Task: estimate the rev-vdW-DF2 result for an ordered monolayer of the phosphonic acid C6H7O3P (R-PO(OH)2 → RPO3* + H2, R = phenyl) on unmodified aluminum (111) (coverage 4.15 molecules nm⁻², 2 per surface cell) (remark: not checked against measurements).
Answer: φ (uncoated substrate) 4.23 eV

Task: estimate the optB88-vdW on rev-vdW-DF2 geometries result for an ordered monolayer of the carboxylic acid C9H18O2 (R-COOH → RCOO* + ½ H2, R = octyl) on clean TiC(100) (coverage 4.29 molecules nm⁻², 2 per surface cell) (remark: not checked against measurements; noisy by about 0.05 eV).
Answer: φ (uncoated substrate) 4.70 eV

Q: What does r²SCAN+rVV10 on rev-vdW-DF2 geometries give for an ordered monolayer of the carboxylic acid C13H23F3O2 (R-COOH → RCOO* + ½ H2, R = 12,12,12-trifluorododecyl) on unmodified tantalum (110) (coverage 3.26 molecules nm⁻², 1 per surface cell) (remark: not checked against measurements)?
A: The φ (uncoated substrate) is 5.00 eV.

Q: What does rev-vdW-DF2 give for an ordered monolayer of the alcohol C4H10O (R-OH → RO* + H*, R = butyl, H* on a surface anion) on clean RuO2(110) (coverage 3.4 molecules nm⁻², 2 per surface cell) (remark: not checked against measurements; r2SCAN+rVV10's magnetism here may be an artefact)?
A: The φ (uncoated substrate) is 5.68 eV.

Task: estimate the optB88-vdW on rev-vdW-DF2 geometries result for an ordered monolayer of the amine C8H19N (R-NH2 → RNH2*, R = octyl) on unmodified rhodium (111) (coverage 4.6 molecules nm⁻², 2 per surface cell) (remark: not checked against measurements; noisy by about 0.05 eV).
Answer: φ (uncoated substrate) 5.46 eV

Task: estimate the rev-vdW-DF2 result for an ordered monolayer of the carboxylic acid C19H38O2 (R-COOH → RCOO* + ½ H2, R = octadecyl) on clean β-Mo2N (001) surface (coverage 3.69 molecules nm⁻², 2 per surface cell) (remark: not checked against measurements; r2SCAN+rVV10's magnetism here may be an artefact).
Answer: φ (uncoated substrate) 4.13 eV

Task: estimate the optB88-vdW on rev-vdW-DF2 geometries result for an ordered monolayer of the phosphonic acid C10H6F17O3P (R-PO(OH)2 → RPO3H* + ½ H2, R = 1H,1H,2H,2H-perfluorodecyl) on unmodified copper (110) (coverage 3.72 molecules nm⁻², 2 per surface cell) (remark: not checked against measurements; noisy by about 0.05 eV).
Answer: φ (uncoated substrate) 4.77 eV

Task: estimate the BEEF-vdW on rev-vdW-DF2 geometries result for an ordered monolayer of the thiol C11H24S (R-SH → RS* + ½ H2, R = undecyl) on bare Ir(111) (3.93 molecules per nm², 1 per cell) (remark: not checked against measurements).
Answer: φ (uncoated substrate) 5.72 eV

Q: What does BEEF-vdW on rev-vdW-DF2 geometries give for an ordered monolayer of the thiol C12H26S (R-SH → RS* + ½ H2, R = dodecyl) on unmodified nickel (111) (coverage 5.5 molecules nm⁻², 2 per surface cell) (remark: not checked against measurements)?
A: The φ (uncoated substrate) is 5.28 eV.

Q: What does optB88-vdW on rev-vdW-DF2 geometries give for an ordered monolayer of the phosphonic acid C12H11O3P (R-PO(OH)2 → RPO3H* + ½ H2, R = biphenyl-4-yl) on bare Pt(111) (4.28 molecules per nm², 2 per cell) (remark: not checked against measurements; noisy by about 0.05 eV)?
A: The φ (uncoated substrate) is 5.99 eV.

Q: What does r²SCAN+rVV10 on rev-vdW-DF2 geometries give for an ordered monolayer of the carboxylic acid C7H5F9O2 (R-COOH → RCOO* + ½ H2, R = 1H,1H,2H,2H-perfluorohexyl) on unmodified tungsten (110) (coverage 3.54 molecules nm⁻², 1 per surface cell) (remark: not checked against measurements)?
A: The φ (uncoated substrate) is 5.02 eV.

Q: What does optB88-vdW on rev-vdW-DF2 geometries give for an ordered monolayer of the phosphonic acid C8H19O3P (R-PO(OH)2 → RPO3H* + ½ H2, R = octyl) on clean NiAl(110) (coverage 3.46 molecules nm⁻², 2 per surface cell) (remark: not checked against measurements; noisy by about 0.05 eV)?
A: The φ (uncoated substrate) is 4.90 eV.

Q: What does optB88-vdW on rev-vdW-DF2 geometries give for an ordered monolayer of the sulfonic acid C6H6O3S (R-SO3H → RSO3* + ½ H2, R = phenyl) on unmodified ruthenium (0001) (coverage 3.97 molecules nm⁻², 2 per surface cell) (remark: not checked against measurements; noisy by about 0.05 eV)?
A: The φ (uncoated substrate) is 5.32 eV.

Q: What does optB88-vdW on rev-vdW-DF2 geometries give for an ordered monolayer of the amine C8H19N (R-NH2 → RNH2*, R = octyl) on clean RuAl(110) (coverage 3.19 molecules nm⁻², 2 per surface cell) (remark: not checked against measurements; r2SCAN+rVV10's magnetism here may be an artefact; noisy by about 0.05 eV)?
A: The φ (uncoated substrate) is 4.92 eV.

Task: estimate the r²SCAN+rVV10 on rev-vdW-DF2 geometries result for an ordered monolayer of the carboxylic acid C9H18O2 (R-COOH → RCOO* + ½ H2, R = octyl) on Ta-terminated (0001) face of θ-TaN (coverage 5.38 molecules nm⁻², 2 per surface cell) (remark: not checked against measurements).
Answer: φ (uncoated substrate) 5.24 eV

Task: estimate the BEEF-vdW on rev-vdW-DF2 geometries result for an ordered monolayer of the thiol C6HF5S (R-SH → RS* + ½ H2, R = pentafluorophenyl) on unmodified molybdenum (110) (coverage 2.86 molecules nm⁻², 1 per surface cell) (remark: not checked against measurements).
Answer: φ (uncoated substrate) 4.79 eV